Within HSE06, Mn16FeCr7O32 [P-1] (remark: the magnetic order is undecided) is found to have a largest atomic moment of 4.03 μB, a magnetisation of 0.34 T and a lead of parallel spins over the best other order of -54 meV per magnetic atom.
Within r2SCAN, TaHf4Ca23O32 [Cmmm] is found to have a largest atomic moment of 1.19 μB, a magnetisation of 0.00 T and a lead of parallel spins over the best other order of -7 meV per magnetic atom.